According to DFT (r2SCAN), Ti₂NaO₃ in P3̄m1, #164 has a mass density of 4.45 g/cm3, an energy relative to competing phases of 66 meV per atom, a cohesive energy per atom of 5.83 eV atom⁻¹ and an electronic DOS g(E_F) of 0.12 per eV per atom.

According to DFT (r2SCAN), PtSi₂As₂ in P2₁, #4 has a mass density of 7.23 g/cm3, a cohesive energy per atom of 4.48 eV atom⁻¹ and an electronic DOS g(E_F) of 0.141 per eV per atom.

According to r2SCAN+rVV10, NbCo₃O₆ in R3, #146 has a maximum atomic magnetic moment μ_max of 2.46 μB, a magnetization of 0.00 T and an energy gain of the FM state over the most stable alternative spin configuration of -13 meV per magnetic atom.

At the DFT (r2SCAN) level, Rb2LiAlF6 in Fm-3m shows an atomic volume of 13.2 A^3/atom.

At the r2SCAN+rVV10 level, KBr₂Cl in P2/m, #10 shows a static k value of 49.5.

At the optB86b-vdW level, alpha-TiNI in Pmmn, #59 shows a net magnetic moment μ of 0.00 μB/atom.

At the r2SCAN+rVV10 level, Cs₂MgSe₂O₆ in R3̄m, #166 shows a net magnetic moment μ of 0.00 μB/atom.

According to strained cells' stresses (r2SCAN+rVV10), NbS₂Cl₂ in C2/m, #12 (temperature: 300, bands: hse06, carriers: electrons, doping: 19) has a longitudinal modulus used as AMSET input of 56 GPa.

According to PBEsol, at 300 K with vibrations, Th₅SiSb₃ in P6₃/mcm, #193 has a vibrationally corrected PBEsol equilibrium volume at 300 K of 27.48 A^3/atom.

At the DFT (PBEsol) level, Pd₄Tc₂N in P3m1, #156 shows a logarithmic average phonon frequency ω_log of 20.0 meV, a clean-limit London penetration depth of 46 nm, a coherence length ξ of the defect-free superconductor of 791 nm, a relative width of the superconducting gap distribution on the Fermi surface of 205 % and a λ_ep⟨(ħω)²⟩ of 283 meV².

According to r2SCAN+rVV10, Tl₃OBr in Pmma, #51 has a mass density of 8.87 g/cm3, an energy relative to competing phases of 17 meV per atom and a cohesive energy per atom of 3.05 eV atom⁻¹.

According to DFT (r2SCAN), VRbB₂O₆ in Pmn2₁, #31 has an electronic dielectric constant of 3.38, a lowest zone-center optical phonon frequency of 16 1/cm and a highest Γ-point phonon frequency including LO–TO splitting of 1525 1/cm.

According to r2SCAN+rVV10, GaInZnTe₄ in I4̄, #82 has a mass density of 5.69 g/cm3, an energy relative to competing phases of 4 meV per atom and a cohesive energy per atom of 2.94 eV atom⁻¹.

At the optB86b-vdW level, AlBa₂Si₃ in Cm, #8 shows a mass density of 4.12 g/cm3 and an electronic DOS g(E_F) of 0.48 per eV per atom.

At the r2SCAN+rVV10 level, PdKH₂ in P4/mmm, #123 shows an enthalpy of formation of -0.27 eV atom⁻¹.

According to DFT (r2SCAN), PtPd₂La in P4/mmm, #123 has a mass density of 12.19 g/cm3, an energy relative to competing phases of 33 meV per atom, a cohesive energy per atom of 5.32 eV atom⁻¹ and an electronic DOS g(E_F) of 0.26 per eV per atom.

According to hybrid DFT (HSE06), NbBiSr₂O₆ in Pc, #7 has a calculated E_g^dir of 3.77 eV, a calculated band gap including spin-orbit coupling of 3.32 eV, a mass density of 6.38 g/cm3 and an energy relative to competing phases of 47 meV per atom.

At the vdW-DF3-opt2 level, CuLi₄H₃ in R3̄m, #166 shows an enthalpy of formation of -0.34 eV atom⁻¹.

At the r2SCAN, on the structure from HSE06, of the electrons alone, at long wavelengths level, geikielite (TiMgO₃) in R3̄, #148 shows a r2SCAN refractive index of 2.088 and a birefringence Δn (r2SCAN) of 0.268. Measurements on it find a refractive index of 2.19 (geikielite (hexagonal), mean index).

At the r2SCAN, static, by perturbation theory level, Li3NbO4 in I-43m shows a static Kurtz–Perry effective NLO coefficient d_KP of 0.55 pm/V and a max. static d_eff (all polarizations parallel) of 0.75 pm/V.

At the GW (G0W0 from r2SCAN) level, KRbTeSe₂ in Cmc2₁, #36 (start: r²SCAN) shows a calculated energy gap of 1.93 eV.

According to DFT (r2SCAN), ZnAl in R-3m has a mean interband contribution to Im ε between 800 and 2500 nm of 57.2, a ⟨σ_abs⟩/V over the 700–1350 nm band for a small sphere in H₂O of 1.3 μm² per μm³ and a ⟨σ_abs⟩/V over the 400–700 nm band for a small sphere in H₂O of 3.7 μm² per μm³.

According to linear response in PBEsol, SnPtAc in P6̄2m, #189 has an electron-phonon coupling constant λ of 0.23.

At the DFT (r2SCAN) level, LiMg3In2 in P4/mmm shows a net magnetic moment μ of 0.00 μB/atom.

According to DFT (r2SCAN), VZrSi in P4/nmm, #129 (remark: the magnetic order is undecided) has a maximum atomic magnetic moment μ_max of 0.32 μB, a magnetization of 0.00 T, an absolute value of the spin polarization at E_F of 0.0 % and an energy gain of the FM state over the most stable alternative spin configuration of 0.0 meV per magnetic atom.

At the DFT (r2SCAN) level, ReRbO₄ in I4̄2m, #121 shows a net magnetic moment μ of 0.00 μB/atom.

According to DFT (r2SCAN), CaBaH₃ in Pm3̄m, #221 has a mass density of 3.40 g/cm3, a cohesive energy per atom of 2.72 eV atom⁻¹ and an electronic DOS g(E_F) of 0.389 per eV per atom.

At the DFT (PBEsol) level, Cu₃S₈ in R3̄, #148 (wavelength: 633, thickness: 200) shows a lowest of the three principal plasma energies of 4.12 eV, an ω_p,mid/ω_p,max (principal values) of 1, a reflectance (633 nm) of 21 %, a plasmonic quality factor −ε_1/ε_2 at 633 nm of 0.00, a CIELAB L* of 47 and a CIELAB a* of 12.

At the DFT (r2SCAN) level, AlTlO₂ in Fd3̄m, #227 shows an electronic dielectric constant of 4.87, a lowest zone-center optical phonon frequency of -169 1/cm and a highest Γ-point phonon frequency including LO–TO splitting of 984 1/cm.

According to r2SCAN+rVV10, Pb₅Ba₃S₈ in R3̄m, #166 has a net magnetic moment μ of 0.00 μB/atom.

According to DFT (r2SCAN), RbBiO3 in Pm-3m has a mass density of 7.45 g/cm3, an energy relative to competing phases of 84 meV per atom and an electronic DOS g(E_F) of 0.44 per eV per atom.

At the hybrid DFT (HSE06) level, GeSF₂ in I4̄m2, #119 shows a calculated energy gap of 1.63 eV.